Ni5Ti3 [#38] by DFT-r2SCAN (remark: doubtful: it includes the strain energy of another functional's geometry) → energy of mixing from Ti and Ni in the P63/mmc structure -377.4 meV/atom